{"formula": "B2 InPd", "xc": "LDA", "elastic stiffness constant C44 [GPa]": 57.98, "isotropic Poisson ratio (VRH)": 0.394, "longitudinal wave speed cL in a polycrystal [km/s]": 4.212, "transverse wave speed cT in a polycrystalline solid [km/s]": 1.764, "ΘD (elastic) [K]": 232.8}